Compound	Case	Functional	Remark	TS Al···I distance (bond cleavage) [Å]	Transition-state imaginary-mode wavenumber with immobile slab atoms, sign dropped [cm^-1]	Bader charge on the adsorbate in the transition state (net) [e]	ZPE correction to the forward barrier [eV]
dissociation of adsorbed AlI3 into AlI2* and I* on Al-terminated Ni2Al3(10-11)	-	rev-vdW-DF2	it probably has a faster way to split	3.53	85	-1.39	-0.01
formation of AlI2* and I* from AlI3* on the Al/Ni-terminated NiAl(110) slab with CH2CHCH2 preadsorbed at a surface density of 3.2 nm⁻²	0.94 nm² surface supercell	rev-vdW-DF2	the surface itself rearranges	3.11	58	0.03	-0.01
the reaction AlH(CH3)2I* → AlH(CH3)2* + I* on Al/Cu-terminated η2-CuAl(001) (axes b < c < a)	-	rev-vdW-DF2	-	3.03	61	-0.89	0.01